Computed values

formula & symmetry & system & method & remark & result \\
\hline
AlN & - & nitrogen self-interstitial neighboring aluminum-site yttrium (N_i–Y_Al), charge -1, Cs symmetry, local vibrational mode: the 2nd highest of 2, mainly a stretch of Al-N & r²SCAN & may lie within the host's longitudinal optical band & harmonic wavenumber shift Δν for ¹⁵N-for-¹⁴N substitution at the defect's nitrogen atom -10.0 cm^-1; harmonic isotopic shift on substituting ¹⁵N for ¹⁴N at a site 1.49 Å from the defect's N -10.0 cm^-1 \\
reaction H2* + Cl* → HCl* + H* on Si-terminated NiSi2(111) precovered with 9.5 Cl per nm² & - & lateral cell area: 1.15 nm² & harmonic transition-state theory on r²SCAN+rVV10//rev-vdW-DF2 & the same calculation in rev-vdW-DF2 missed its lab check on clean surfaces' barriers; the surface itself rearranges; the barrier may be too high, as the path starts above the reactants' lowest state; the layer rearranges into a higher form than its reference, and a lower one may exist; DFT didn't follow the whole path & log10 of the forward rate constant in site⁻¹ s⁻¹ at 200 °C and unit coverages -9.6; log10 of the forward rate constant in site⁻¹ s⁻¹ at 300 °C and unit coverages -6.2; log10 of the forward rate constant in site⁻¹ s⁻¹ at 400 °C and unit coverages -3.8; log10 of the reverse reaction rate per site in s⁻¹ at unit coverages and 300 °C -6.4 \\
4H-SiC & P63mc, hexagonal & oxygen at an interstitial site neighboring silicon-site gallium (O_i–Ga_Si), 4H host, complex of charge +1 spanning the Si site (4 C atoms 1.88–1.89 Å away) and the C site (4 Si atoms 1.88–1.90 Å away) & r²SCAN & such values missed their lab check & initial-state ΔBE(C 1s) vs. defect-free crystal (single atom at r = 1.7 Å from defect center) 3.82 eV; initial-state C 1s core-level binding-energy shift relative to the perfect crystal, averaged over 2 atoms 2.2 Å from the defect center 0.12 eV; initial-state ΔBE(Si 2p) vs. defect-free crystal (single atom at r = 2.6 Å from defect center) 1.00 eV; initial-state ΔBE(C 1s) vs. defect-free crystal (single atom at r = 2.6 Å from defect center) 0.61 eV; initial-state ΔBE(C 1s) vs. defect-free crystal (single atom at r = 2.8 Å from defect center) 0.23 eV; initial-state Si 2p core-level binding-energy shift relative to the perfect crystal (single atom 2.9 Å from the defect center, lower value of the 2 inequivalent sites at that distance) 0.22 eV \\
N2O adsorbed on Rh(111) precovered with 3.0 PF3 per nm² & - & 1.01 nm² cell & r²SCAN+rVV10//rev-vdW-DF2 & the same calculation in rev-vdW-DF2 missed its lab check on clean surfaces; the slab's lower magnetic state isn't used & energy of adsorption (negative = exothermic) -0.64 eV; change in adsorption energy relative to the clean surface (positive = weaker binding) 0.15 eV \\
ZnTe & F-43m, cubic & under [110] uniaxial tensile stress & r²SCAN & - & strain energy at 1% tensile strain 0.7 meV per atom; strain energy at 2.5% tensile strain 3.8 meV per atom; strain energy at 5% tensile strain 14.0 meV per atom; strain energy at 7.5% tensile strain 29.6 meV per atom; strain energy at 10% tensile strain 49.6 meV per atom; strain energy at 12.5% tensile strain 73.1 meV per atom \\
chlorinated monoclinic HfO2(-111), with 2.3 terminal Cl and 6.9 bridging Cl per nm² & - & recoil ejection of HfCl from the surface, kick along the outward normal to the group HfCl as a whole with ligands that it shared with its neighbours, which has 4 Hf-O, 2 Hf-Cl and 2 Cl-Hf bonds to the surface and whose Hf lies 2.16 Å below the highest atom, 1.31 nm² cell at 0 K, one trajectory after a recoil of 22.87 eV, the departing fragment being the kicked atoms with any ligands that hung on them, less any that have broken away & r²SCAN molecular dynamics & may be off, as the trajectory didn't conserve energy well & fragment rise at 13.06 fs 0.58 Å; fragment rise at 23.65 fs 1.03 Å; fragment rise at 37.15 fs 1.55 Å; fragment rise at 51.36 fs 2.06 Å; fragment rise at 65.86 fs 2.53 Å; fragment rise at 85.14 fs 3.03 Å \\
low-density a-InGaZnO4 (ρ = 5.53 g/cm³) & - & O atom (bonded to 4 In; 2.54 Å from the defect) at an O vacancy (charge 0; the missing O was bonded to 2 In and 2 Ga; nearest metals Ga at 1.8 Å, In at 1.9 Å, Ga at 2.4 Å, In at 2.6 Å and Ga at 3.4 Å) & r²SCAN & such values missed their lab check; a learned potential made the glass & oxygen-17 quadrupolar coupling C_Q -1.77 MHz; ηQ 0.65 \\
Ru(PhEt)(chd) adsorbed on Ru(10-15) precovered with 5.9 CO per nm² & - & 1.69 nm² cell, PhEt: ethylbenzene, chd: 1,3-cyclohexadiene & RPBE//rev-vdW-DF2 & the same calculation in rev-vdW-DF2 missed its lab check on clean surfaces; a bond is so stretched that an adsorbate may be little more than its pieces; an adsorbate's ring lies on the surface, and has nearly left its metal; an adsorbed state may be short-lived & change in adsorption energy relative to the clean surface (positive = weaker binding) 2.97 eV \\
α-cristobalite SiO2(101) surface with 4.9 single silanol groups per nm² & - & band of the O-H stretch of weakly hydrogen-bonded OH bonded to Si (the higher in wavenumber of 2 such; 2 modes per cell) at the reacting site before the step O-H* + Si(nPr)Cl3 → O-Si(nPr)Cl2* + HCl, A_cell = 1.6 nm² & r²SCAN+rVV10 & such values missed their lab check in r2SCAN+rVV10; rough for a hydrogen-bonded group & 0→1 transition wavenumber (Morse oscillator estimate) 3582 cm^-1 \\
Ge & - & substitutional silicon neighboring substitutional gallium (Si_Ge–Ga_Ge), at the measured lattice, charge -1, atom: Ga with 1 Si at 2.38 Å and 3 Ge at 2.43 Å, part of the defect & HSE06 ΔSCF on r²SCAN geometries & such values missed their lab check, which had only other elements; one k-point can split like atoms by about 0.3 eV & Ga 2p core-level binding energy shift relative to substitutional Ga on the Ge site in charge state -1 -0.02 eV \\
aqueous cleavage of the Si-O bond of Si(OSi(OH)3)2(OH)-OSi(OH)3 (a cluster model of SiO2) by H3PO4 & - & 3 additional explicit H₂O, etchant at 1 mol L⁻¹, associative reaction path & r²SCAN-D4/SMD//B3LYP-D4 & this method missed its lab check & maximum Gibbs energy rise from the reactants or any minimum to a later transition state at 25 °C 69.1 kJ mol⁻¹; per-bond log10 TST rate (rate in s⁻¹) for 1 M etchant at T = 25 °C 0.7 \\
aqueous silicon–hydrogen bond oxidation in the Si(GeH3)3–H cluster model of SiGe with H2SO5 as the oxidant & - & 3 more explicit waters, c(etchant) = 1 mol/L, etchant preassembled, oxidation in one step & ωB97M-V/C-PCM//B3LYP-D4 & this method missed its lab check; B3LYP-D4 and ωB97M-V disagree, so the saddle may be misplaced; probably too high, as this functional overestimates saddles with a long O-O bond & maximum Gibbs energy rise from the reactants or any minimum to a later transition state at 25 °C 155.4 kJ mol⁻¹; base-10 logarithm of the per-bond Eyring rate in s⁻¹ at 25 °C and a pre-associated etchant concentration of 1 mol L⁻¹ -14.4 \\
a-InGaZnO (In:Ga:Zn = 1:4:1) & - & O atom (bonded to 2 In and 1 Zn; 3.38 Å from the defect) at interstitial H (charge -1; as H on metal; nearest metals Ga at 1.7 Å, Zn at 1.9 Å, Zn at 2.6 Å, Ga at 3.1 Å and Ga at 3.3 Å) & r²SCAN & such values missed their lab check; a learned potential made the glass; usually not the lowest form at this charge & oxygen-17 quadrupolar coupling C_Q 5.60 MHz; ηQ 0.52 \\
cubic BAs & - & platinum at an interstitial site (Pt_i) & r²SCAN & - & net atomic charge of Pt from Bader analysis, defect charge state +2 -0.56 e; net atomic charge of Pt from Bader analysis, defect charge state +1 -0.53 e; net atomic charge of Pt from Bader analysis, defect charge state 0 -0.59 e \\
shorted capacitor of polar (Pca21) Hf0.5Zr0.5O2 (001) on Ti-ended TiN(111) and under RuAl(110) & - & 8 cation planes thick, ordered alloy, rock-salt TiN and CsCl-type RuAl strained to fit the film, abrupt single-domain model, polarization counted from cubic fluorite, polarized away from the top interface, at the interface that the polarization points away from & r²SCAN+rVV10 & not checked against measurements; the film became distorted at an interface & height of the first electrode layer above the film's outermost cations 2.68 Å; out-of-plane buckling of the electrode's atomic layer adjacent to the film 0.28 Å; Bader charge summed over the near half of the electrode, per interface area 3.71 e/nm²; mean O Bader charge (outermost O sites of the film) -1.40 e; furthest extent of the film's oxygen beyond its last cation layer towards the electrode 1.53 Å \\
amorphous ZrO2 film on amorphous Al2O3 & - & Zr atom (bonded to 5 O at 2.02 to 2.13 Å; 3.6 Å from the defect's centre; 0.8 Å into the amorphous ZrO2 from the interface) at an O vacancy (charge 0; 4.1 Å into the amorphous ZrO2 from the interface) in a stack & HSE & one small model of the interface; includes a wider rearrangement of the stack & ground-state intrinsic atomic orbital charge q_IAO of Zr 1.68 e \\
HfSi2 & Cmcm, orthorhombic & freestanding 0.97 nm (010) film, 6 atomic layers thick, terminated on each side by Si 2.10 Å above the next Hf plane before relaxation, current in the [100] direction at 300 K & PBEsol + non-self-consistent spin-orbit coupling on rescaled r²SCAN geometries & not checked against measurements & ballistic conductance per unit width for a Fermi level shift of -0.2 eV 10.8 G₀/nm; ballistic conductance per unit width for a Fermi level shift of -0.1 eV 10.8 G₀/nm; ballistic conductance per unit width for a Fermi level shift of +0.1 eV 9.76 G₀/nm; ballistic conductance per unit width for a Fermi level shift of +0.2 eV 8.26 G₀/nm \\
Ta at the Σ19 (331)[1-10] symmetric tilt grain boundary in fcc Cu & - & one solute atom per 1.11 nm² & r²SCAN & not checked against measurements & ΔE_seg,FS from substitutional bulk Cu, minimum-energy site on either fracture surface, negative if bound -0.35 eV \\
bare (0001)-oriented cobalt surface & - & W atom (bonded to 6 F, and to Co of the surface) of intact adsorbed WF6, coverage = 1.19/nm2 & r²SCAN ΔSCF on r²SCAN+rVV10 geometries & not checked against measurements; partly dissociated, with a bond stretched by over 18%; about the mean of a spin-split line; less sure for a transition metal in a compound & XPS chemical shift of W 4f7/2 vs. W bonded to 6 F in WF6(g) (adsorbate-free surface work function added) -7.05 eV; initial-state W 4f7/2 binding energy shift (vs. W bound to 6 F in gaseous WF6, work function of the adsorbate-free surface added) -2.41 eV; final-state (FS) term of the W 4f7/2 CLS (ref. W bound to 6 F in WF6 gas, adsorbate-free surface WF added) -4.64 eV \\
cation-codoped polar orthorhombic Hf0.5Zr0.5O2 containing La (6.25% of cation sites) and Ta (6.25% of cation sites) & - & (001) film, +2% epitaxial strain, one Hf14Zr14La2Ta2O64 SQS supercell & r²SCAN+rVV10 & - & CN_eff(Ta) 6.1; average bond distance of Ta to its bonded neighbors 2.037 Å; CN_eff(O) 3.2; average bond distance of O to its bonded neighbors 2.145 Å \\
cerium-doped, cation-deficient ZnO, hexagonal BN-like polymorph with planarity enforced, 4.17% dopant and 4.17% compensating vacancies on cation sites & - & relaxed lattice parameters and positions (zero stress), one Zn44Ce2O48 SQS, no configurational averaging & r²SCAN+rVV10 & - & CN_eff(Zn) 4.4; average bond distance of Zn to its bonded neighbors 2.020 Å; CN_eff(Ce) 3.9; average bond distance of Ce to its bonded neighbors 2.148 Å; CN_eff(O) 4.2; average bond distance of O to its bonded neighbors 2.026 Å \\
bare NiSi(010), in the setting Pnma, whose b is the shortest axis & - & C atom (bonded to H, O and 2 C) of intact adsorbed AlMe2(OiPr), coverage 0.44 per nm² & PBEsol ΔSCF on r²SCAN+rVV10 geometries & not checked against measurements; the thin slab distorts; the surface is metastable, as it has a lower form; at best metastable, as a reacted form is lower & core-level C 1s binding-energy shift (relative to C bonded to H, O and 2 C in gaseous AlMe2(OiPr), after adding the adsorbate-free surface's work function) -0.54 eV \\
a-InGaZnO (In:Ga:Zn = 2:1:2) & - & O atom (bonded to 2 In, 1 Ga and 1 Zn; to 2 In and 1 Ga without the defect; 2.00 Å from the defect) at an O vacancy (charge +2; the missing O was bonded to 2 In, 1 Ga and 1 Zn; nearest metals Ga at 1.6 Å, Zn at 2.1 Å, In at 2.6 Å, In at 2.8 Å and Zn at 3.4 Å) & LAK on r²SCAN geometries & such values missed their lab check; a learned potential made the glass & oxygen-17 quadrupolar coupling C_Q 4.01 MHz \\
a-InGaZnO (In:Ga:Zn = 4:2:3) & - & O atom (bonded to 2 Ga and 1 Zn; 3.17 Å from the defect) at an O vacancy holding one H (charge -1; as H on metal; the missing O was bonded to 2 In and 2 Zn; nearest metals In at 1.7 Å, In at 2.1 Å, Zn at 2.3 Å, Zn at 2.3 Å and In at 3.2 Å) & LAK on r²SCAN geometries & such values missed their lab check; a learned potential made the glass; metals trap two of the electrons, and in HSE06 such forms are almost never as stable as charge +1; the sign means little, as η is near 1 & oxygen-17 quadrupolar coupling C_Q -4.75 MHz \\
isolated Pt(ads) at step B (triangular microfacet) of Zn(0001) & - & - & transition-state theory on PBEsol & the same calculation in r2SCAN+rVV10 missed its lab check on barriers; the prefactor is assumed, and may be tenfold off; only a scale, as the barrier is under 3 kT & single-path rate of terrace migration by hopping at 25 °C 2.7e+12 s⁻¹; single-path rate of terrace migration by hopping at 100 °C 4e+12 s⁻¹; single-path rate of terrace migration by hopping at 250 °C 6.8e+12 s⁻¹; single-path rate of terrace migration by hopping at 400 °C 9.8e+12 s⁻¹ \\
amorphous InGaO_x (In/Ga = 1/1) & - & O atom (bonded to 2 In and 2 Ga; 3.39 Å from the defect) at an O vacancy (charge +2; the missing O was bonded to 3 In and 1 Ga; nearest metals In at 2.4 Å, In at 2.5 Å, Ga at 2.7 Å, In at 2.7 Å and Ga at 3.2 Å) & HSE06 on r²SCAN geometries & such values missed their lab check; a learned potential made the glass; the structure isn't a minimum in HSE06; the sign means little, as η is near 1 & oxygen-17 quadrupolar coupling C_Q 3.32 MHz \\
a parallel bilayer of MgI2 sliding from AbC AbC to AbC BcA stacking & - & sites lettered from the bottom, anions in capitals & rev-vdW-DF2 & not checked against measurements; sensitive to the choice of valence shells & interlayer binding energy for AbC AbC stacking 13.00 meV/Å²; interlayer sliding barrier out of the AbC AbC stacking 16.75 meV per unit cell; area-normalized sliding barrier from AbC AbC stacking 1.121 meV/Å²; barrier to interlayer sliding from the AbC BcA stacking order 13.13 meV per unit cell; ideal interlayer shear strength for sliding from AbC AbC stacking 227 MPa \\
gaseous TePhCl⁺ & - & doublet, cation of: chloro(phenyl)tellurium & ωB97X-D3(BJ) & - & Hirshfeld partial charge on tellurium 0.66 e; Hirshfeld fragment charge, C6H5 0.31 e; Hirshfeld partial charge on chlorine 0.04 e; Hirshfeld atomic spin population of tellurium 0.66; Hirshfeld spin population on the phenyl ligand 0.25; Hirshfeld atomic spin population of chlorine 0.09 \\
amorphous In-Ga-Zn oxide (In:Ga:Zn = 10:1:1) & - & Zn atom (bonded to 4 O; 3.42 Å from the defect) at an O vacancy holding one H (charge -1; as H on metal; the missing O was bonded to 4 In; nearest metals In at 2.0 Å, In at 2.0 Å, In at 2.5 Å, In at 2.5 Å and Zn at 3.4 Å) & LAK on r²SCAN geometries & such values missed their lab check; a learned potential made the glass; it may ionize in a larger cell; metals trap two of the electrons, and in HSE06 such forms are almost never as stable as charge +1; the sign means little, as η is near 1 & ⁶⁷Zn quadrupolar coupling constant C_Q 14.7 MHz \\
c-In2O3 & - & indium-site tungsten neighboring indium-site magnesium (W_In–Mg_In), global-minimum configuration found for each charge state & HSE & not checked against measurements & charge-state +2 relaxation volume, Fermi level pinned to the valence band edge -5.6 Å³; ΔV_rel (q = +2, EF = EC) 6.2 Å³; (dE_f/dε_∥)_min over orientations, (001) biaxial strain, tension positive, q = +2, EF = E_VBM 52 meV/%; maximum dE_f/dε over defect orientations for biaxial tensile strain in the (001) plane, q = +2, EF at the VBM 73 meV/%; rate of change of the formation energy with uniaxial-stress tensile strain along [110], q = +2, Fermi energy at the valence band edge, lowest value over orientations 11 meV/%; upper limit over orientations of the formation energy vs. tensile strain slope, uniaxial stress along [110], charge +2, Fermi energy at the valence band edge 28 meV/% \\
bilayer of GaSe-type Ga2SeTe (Se-Ga-Ga-Te from the bottom) on ZrSe2 in AbC AccA stacking & - & anion positions in capital letters, lowest plane first, strained to remove the lattice mismatch & HSE06-D3(BJ) on r²SCAN+rVV10 geometries & not checked against measurements & change in electrostatic potential from the bottom vacuum to the top vacuum 342.3 mV \\
W on the Si sublattice at the Σ5 (310)[001] symmetric tilt GB of CoSi2 with the fluorite structure & - & solute coverage of one atom per 0.89 nm² & RPBE & not checked against measurements; the solute relaxes over 1 Å off that site & energy change on moving the solute from a substitutional site in bulk CoSi2 to the most stable segregation site -0.50 eV \\